DFT (PBEsol) gives rutile TiO$_2$ with 3 Ti replaced by P and 1 by Li in a supercell of 16 formula units (lowest-energy configuration found, relaxed to zero stress, space group P1, ideal rutile axes with a ≤ b, single domain at 0 K and constant strain) (remark: the same calculation in r2SCAN+rVV10 missed its lab check; the rutile cell can't hold a distortion that may lower it; the cell is polar, so this may be a frozen ferroelectric's response; undoped rutile TiO2 comes out much too soft) a mean zero-frequency dielectric permittivity ε(0) of 39.0, a static dielectric constant along a of 31.0, a static dielectric tensor component ε$_{bb}$ of 34.7 and a static dielectric constant along c of 51.4.
r2SCAN+rVV10 predicts that a free-standing (101) slab of tetragonal (P42/nmc) Hf$_{0.5}$Zr$_{0.5}$O$_2$ with 5 cation layers (Miller indices referred to a 3.6 × 3.6 × 5.2 Å cell, alternating Hf and Zr planes, 4 O replaced by NH per 45 Å² cell on each surface) (remark: not checked against measurements; the bare film is only metastable) has a reaction energy relative to the bare film per O replaced by NH, with NH$_3$ consumed and H$_2$O released (negative if favorable) of 1.066 eV.
DFT (r2SCAN) predicts that an H atom (of a hydroxyl; nearest O at 0.974 and 2.11 Å; its O has Ga at 2.02 Å (which has 5 O), Zn at 2.04 Å (3 O), In at 2.29 Å (6 O)) at interstitial H (charge -1; as a hydroxyl; nearest metals Zn at 2.3 Å, Ga at 2.3 Å, In at 2.5 Å, Ga at 2.8 Å and Ga at 3.0 Å) in amorphous mixed oxide of indium, gallium and zinc in the atomic proportions 1:4:1 (remark: such values missed their lab check, which had only other elements; a learned potential made the glass; metals trap two of the electrons, and in HSE06 such forms are almost never as stable as charge +1) has a ²H C_Q of 0.273 MHz and an asymmetry parameter η of the electric field gradient tensor of 0.03.
ωB97M-V/C-PCM//B3LYP-D4 gives the aqueous cleavage of the Si-C bond of SiF$_3$-CH$_2$Cl (a cluster model of a low-k film, as made or after a plasma) by HF$_2$⁻ (explicit solvation by 3 further H2O, 1 mol dm⁻³ etchant, by an associative mechanism) (remark: this method missed its lab check) a ΔG(separated reactants → reactant complex) at 25 °C of 33.4 kJ mol⁻¹, a Gibbs free energy of the first intermediate (adduct) relative to the separated reactants at 25 °C of -13.4 kJ mol⁻¹, a Gibbs free energy of TS2 (Si–F bond formation with H transfer) relative to the separated reactants at 25 °C of 4.5 kJ mol⁻¹, a free energy of intermediate 2 (an adduct) with respect to the isolated reactants at 25 °C of -2.3 kJ mol⁻¹, a Gibbs energy of the third transition state relative to the separated reactants (Si-C breaks and 2 H transfers, 25 °C) of 72.3 kJ/mol and a Gibbs free energy change from the separated reactants to the product complex at 25 °C of -148.8 kJ mol⁻¹.
r2SCAN+rVV10 predicts that the band of the antisymmetric Hf-N stretch of N bonded to two C and Hf (mixed with the rock of CH3 bonded to C; one mode per cell) at the reacting site after the step Si-H* + Hf(NEtMe)4 → Si-Hf(NEtMe)3* + HNEtMe on H-terminated Si(111) (one H per surface Si atom) (cell area 1.2 nm²) (remark: the product may have lower forms) has a harmonic frequency of 582 cm-1 and an ω$_{harm}$ (D in place of H) of 507 cm-1.
DFT (r2SCAN) predicts that Ca on Al's site in InAl3As4 in P-43m (an ordered alloy) has a d$_{min}$(Ca–As), q = 0 of 2.76 angstrom, an off-center displacement of Ca (charge state 0) of 0.34 angstrom, a d$_{min}$(Ca–As), q = -1 of 2.77 angstrom and an off-center displacement of Ca (charge state -1) of 0.04 angstrom.
RPBE predicts that Re diffusing along the Σ11 (113)[1$\bar{1}$0] STGB of fcc Ir (remark: the same calculation in r2SCAN missed its lab check; not relaxed in its magnetic state) has a minimum activation energy over directions, referenced to bulk diffusion of -1.89 eV and an effective boundary activation energy with segregation, Q$_{gb}$ + E$_{seg}$, minus the bulk activation energy (lowest-Q direction) of -1.93 eV.
DFT (r2SCAN) gives brittle cleavage along a (001) sheet of B solutes occupying Si lattice sites in tetragonal MoSi$_2$ in I4/mmm (C11b structure, 2.44 B per nm² or 1 per 4 primitive cells of the plane, charge-neutral cell, cleaved between atomic planes 1.33 Å apart, Si-terminated on both sides, B at the relaxed surface after cleavage) a net Bader charge of boron of -0.90 e, a closest B-Si contact of 2.002 angstrom and a B height above the topmost host atom of -0.69 angstrom.
r2SCAN+rVV10//rev-vdW-DF2 gives the reaction CHCCH* → CHC* + CH* on Ni/Si-terminated NiSi(111) precovered with 13.0 O per nm² (1.16 nm² cell) (remark: the same calculation in rev-vdW-DF2 missed its lab check on clean surfaces' barriers; the layer has a lower arrangement that the search missed; the barrier may be too high, as the path starts above the reactants' lowest state; the surface itself rearranges; counts from the reactant's rearranged layer; the top may be too high, as its layer is in a higher form than the reactant's; may include a further rebuilding of the surface) an E$_{TS}$(covered) − E$_{TS}$(clean), both relative to the gas phase of 0.25 eV.
r2SCAN+rVV10 gives the band of the symmetric N-H stretch of weakly hydrogen-bonded NH2 bonded to Hf and Si (mixed with the symmetric N-H stretch of weakly hydrogen-bonded NH2 bonded to Si; one mode per cell) at the reacting site after the step N-H* + HfCl4 → N-HfCl3* + HCl on amorphous Si$_3$N$_4$ surface terminated with 4.3 NH$_2$ and 4.3 NH groups per nm² (cell area 1.2 nm²) (remark: not checked against measurements; one small patch, and a learned potential made the glass; the product may have lower forms) an IR intensity per cell with the field normal to the surface of 0.0 km/mol.
r2SCAN+rVV10 predicts that the reaction As-As + H2 → As-H + H-As of one molecule with one As-As bond in amorphous As2Se3 (at one 2.54 Å bond picked for a low transition state, with the attacked As bonded to 2 Se and 1 As, and the leaving As to 2 Se and 1 As at angles of 84° and 99° to the bond) (remark: a learned potential made the glass) has a zero-point correction ΔE$_{ZPE}$ for the intact molecule adjacent to the bond before reaction (vs. isolated molecule and pristine glass) of 0.07 eV and a ZPE-corrected minus uncorrected reaction energy (both measured from the free gas and the empty glass) of 0.14 eV.
r2SCAN+rVV10//rev-vdW-DF2 gives the reaction Si2H6* + Br* → SiH3SiH2* + HBr* on Si-terminated TaSi2(10-12) precovered with 7.9 Br per nm² (1.53 nm² cell) (remark: the same calculation in rev-vdW-DF2 missed its lab check on clean surfaces' barriers; the surface itself rearranges; an adsorbed state may be short-lived; the layer has a lower arrangement that the search missed; the barrier may be too high, as the path starts above the reactants' lowest state; the layer rearranges into a higher form than its reference, and a lower one may exist; may include a further rebuilding of the surface) an activation energy of the reverse reaction from the separately adsorbed products of 1.32 eV.